Calculated properties

* amorphous Si3N4, surface groups: 4.3 NH2/nm² + 4.3 NH/nm², reaction Mo(CO)6 → Mo(CO)5* + CO at a full inhibitor layer of methanesulfonic acid (bound by MeSO3H + NH2* → CH3SO3* + NH3; 3.4 per nm²), less one molecule per cell,, 1.16 nm² supercell, gas pressure 10 Pa: transition-state theory on r2SCAN+rVV10 (remark: not checked against measurements; its edge-sharing tetrahedra may be unusually reactive; one patch of a glass that a learned potential made; the slab has a lower form; with estimated vibrations) common logarithm of the net per-site reaction rate in s⁻¹ at 150 °C, competition from other reactions ignored -11.1, common logarithm of the net per-site reaction rate in s⁻¹ at 250 °C, competition from other reactions ignored -9.0, common logarithm of the net per-site reaction rate in s⁻¹ at 350 °C, competition from other reactions ignored -7.6
* amorphous SiO2 with 4.1 OH per nm², reaction [C6H14Si]H* + RuO4 → [C6H14Si]ORuO2(OH)* at a full inhibitor layer of butyl(dimethylamino)dimethylsilane (bound by SiMe2(nBu)(NMe2) + H* → SiC6H15* + C2H7N; 2.1 per nm²), less one molecule per cell,, 1.45 nm² cell, gas at 10 Pa: transition-state theory on r2SCAN+rVV10 (remark: not checked against measurements; one patch of a glass that a learned potential made; the slab has a lower form; with estimated vibrations) common logarithm of the net per-site reaction rate in s⁻¹ at 150 °C, competition from other reactions ignored -6.0, common logarithm of the net per-site reaction rate in s⁻¹ at 250 °C, competition from other reactions ignored -4.7, common logarithm of the net per-site reaction rate in s⁻¹ at 350 °C, competition from other reactions ignored -4.2
* bare Ru(0001), reaction [C6H17N2Si]* + Hf(NMe2)4 → NMe2* + [C6H17N2Si]Hf(NMe2)3* (Hf(NMe2)4 = tetrakis(dimethylamido)hafnium) at a full inhibitor layer of bis(dimethylamino)dimethylsilane (bound by SiMe2(NMe2)2 → SiC6H17N2* + ½ H2; 1.9 per nm²), 1.57 nm² cell, gas at 10 Pa: transition-state theory on rev-vdW-DF2//r2SCAN+rVV10 (remark: not checked against measurements; from a constrained structure, not a true saddle; the final products' energy is unknown; with estimated vibrations) common logarithm of the net per-site reaction rate in s⁻¹ at 150 °C, competition from other reactions ignored -30.5, common logarithm of the net per-site reaction rate in s⁻¹ at 250 °C, competition from other reactions ignored -26.0, common logarithm of the net per-site reaction rate in s⁻¹ at 350 °C, competition from other reactions ignored -22.9
* bare TiN(100) surface, reaction AlHMe2 → AlMe2* + H* (AlHMe2 = hydridodimethylaluminium), 1.16 nm² supercell, gas pressure 10 Pa: transition-state theory on r2SCAN+rVV10 (remark: this method missed its lab check on sticking probabilities; a structure isn't fully relaxed; the product can fall back, so it assumes a further step that takes 1 s; with estimated vibrations) common logarithm of the net per-site reaction rate in s⁻¹ at 150 °C, competition from other reactions ignored -17.3, common logarithm of the net per-site reaction rate in s⁻¹ at 250 °C, competition from other reactions ignored -14.1, common logarithm of the net per-site reaction rate in s⁻¹ at 350 °C, competition from other reactions ignored -12.0, common logarithm of the net per-site reaction rate in s⁻¹ at 450 °C, competition from other reactions ignored -10.4
* a-Al2O3 (7.2 OH/nm²), reaction C5HF6O2* + H* → Hhfac at a full inhibitor layer of hexafluoroacetylacetone (enol) (bound by Hhfac + OH* → C5HO2F6* + H2O; 2.7 per nm²), lateral cell area: 1.11 nm²: transition-state theory on rev-vdW-DF2//r2SCAN+rVV10 (remark: r2SCAN+rVV10 missed its lab check on layers' densities and losses; one patch of a glass that a learned potential made; the loss may only thin the layer; the slab has a lower form) common logarithm of the net per-site reaction rate in s⁻¹ at 150 °C, competition from other reactions ignored 1.5, common logarithm of the net per-site reaction rate in s⁻¹ at 250 °C, competition from other reactions ignored 4.1, common logarithm of the net per-site reaction rate in s⁻¹ at 350 °C, competition from other reactions ignored 5.6, common logarithm of the net per-site reaction rate in s⁻¹ at 450 °C, competition from other reactions ignored 6.7
* a-HfO2 (6.7 OH/nm²), reaction O-H* + HfCp(NMe2)3 → O-Hf(C5H5)(NMe2)2* + HNMe2 (HfCp(NMe2)3 = (cyclopentadienyl)tris(dimethylamido)hafnium) at a full inhibitor layer of butyl(dimethylamino)dimethylsilane (bound by SiMe2(nBu)(NMe2) + H* → SiC6H15* + C2H7N; 2.5 per nm²), 1.19 nm² supercell, gas pressure 10 Pa: transition-state theory on optB88-vdW//r2SCAN+rVV10 (remark: not checked against measurements; from a constrained structure, not a true saddle; one patch of a glass that a learned potential made; the final products' energy is unknown; with estimated vibrations) common logarithm of the net per-site reaction rate in s⁻¹ at 150 °C, competition from other reactions ignored -71.7, common logarithm of the net per-site reaction rate in s⁻¹ at 250 °C, competition from other reactions ignored -59.4, common logarithm of the net per-site reaction rate in s⁻¹ at 350 °C, competition from other reactions ignored -51.0
* m-ZrO2(-111) hydroxylated with 4.5 bridging OH nm⁻², reaction O-H* + MoCl5 → O-MoCl4* + HCl at a full inhibitor layer of acetylacetone (enol) (bound by Hacac + OH* → C5H7O2* + H2O; 3.0 per nm²), less one molecule per cell,, 1.33 nm² supercell, gas pressure 10 Pa: transition-state theory on HSE06-D3(BJ)//r2SCAN+rVV10 (remark: not checked against measurements; from a constrained structure, not a true saddle; the reference layer relaxed to a lower form; the top may be a constrained point on the way into the layer; with estimated vibrations) common logarithm of the net per-site reaction rate in s⁻¹ at 250 °C, competition from other reactions ignored 2.9, common logarithm of the net per-site reaction rate in s⁻¹ at 400 °C, competition from other reactions ignored 1.9, common logarithm of the net per-site reaction rate in s⁻¹ at 550 °C, competition from other reactions ignored 1.3
* W(110) (clean surface), reaction MoCp2H2 → C10H11Mo* + H* (by C-H scission; MoCp2H2 = bis(cyclopentadienyl)dihydridomolybdenum) at a full inhibitor layer of acetic acid (bound by AcOH → C2H3O2* + ½ H2; 7.4 per nm²), 1.48 nm² supercell, gas pressure 10 Pa: transition-state theory on rev-vdW-DF2//r2SCAN+rVV10 (remark: not checked against measurements; from a constrained structure, not a true saddle; the final products' energy is unknown; with estimated vibrations) common logarithm of the net per-site reaction rate in s⁻¹ at 150 °C, competition from other reactions ignored -91.3, common logarithm of the net per-site reaction rate in s⁻¹ at 250 °C, competition from other reactions ignored -74.1, common logarithm of the net per-site reaction rate in s⁻¹ at 350 °C, competition from other reactions ignored -62.3
* Mo(110) (clean surface), reaction MoOCl4 → MoCl4* + O* at a full inhibitor layer of butanal (bound by butanal → C4H7O* + ½ H2; 5.9 per nm²), 1.54 nm² supercell, gas pressure 10 Pa: transition-state theory on rev-vdW-DF2//r2SCAN+rVV10 (remark: not checked against measurements; a product has no bond to the surface, and might desorb; an unconfirmed saddle; each molecule is taken to wait as the bound ion; its electronic state is in doubt; the adsorbed precursor is ionized, so this holds only at about one per cell; the product can fall back, so it assumes a further step that takes 1 s; with estimated vibrations) common logarithm of the net per-site reaction rate in s⁻¹ at 250 °C, competition from other reactions ignored -10.3, common logarithm of the net per-site reaction rate in s⁻¹ at 400 °C, competition from other reactions ignored -6.4, common logarithm of the net per-site reaction rate in s⁻¹ at 550 °C, competition from other reactions ignored -6.4
* bare Cu(111), reaction Hf(OtBu)4 → Hf(OtBu)3* + OtBu* (Hf(OtBu)4 = tetrakis(tert-butoxo)hafnium) at a full inhibitor layer of butylphosphonic acid (bound by BuPO3H2 → PC4H10O3* + ½ H2; 5.4 per nm²), 1.48 nm² cell, gas at 10 Pa: transition-state theory on optB88-vdW//r2SCAN+rVV10 (remark: not checked against measurements; a structure isn't fully relaxed; a surface atom is drawn up, over an unknown barrier; from a constrained structure, not a true saddle; its electronic state is in doubt; the final products' energy is unknown; with estimated vibrations) common logarithm of the net per-site reaction rate in s⁻¹ at 150 °C, competition from other reactions ignored -41.7, common logarithm of the net per-site reaction rate in s⁻¹ at 250 °C, competition from other reactions ignored -34.6, common logarithm of the net per-site reaction rate in s⁻¹ at 350 °C, competition from other reactions ignored -29.7